According to PBEsol ΔSCF on r2SCAN+rVV10 geometries, a surface O atom (bonded to H and Si, and to Nb of the adsorbate; donating an H bond to O; level with the adsorbate-free surface's top heavy atom) beside intact adsorbed NbF5 on α-cristobalite SiO<sub>2</sub> (101) with silanol number α<sub>OH</sub> = 4.9 nm⁻² (single silanols) (at a coverage of 0.61/nm²) (remark: its lab check passed, but had no case like this) has an O 1s core-electron binding energy (CEBE) from the adsorbate-free substrate's vacuum level on a scale anchored to one measured line of 539.52 eV and a XPS chemical shift of O 1s from the substrate component of 1.58 eV.
At the r2SCAN ΔSCF on r2SCAN+rVV10 geometries level, a-HfO<sub>2</sub> (6.7 OH/nm²) (remark: its lab check passed, but had no case like this; one small patch, and a learned potential made the glass) shows an O 1s core-level binding energy of an interior atom about 6 Å below the surface (relative to vacuum, calibrated against one experimental peak) of 534.35 eV.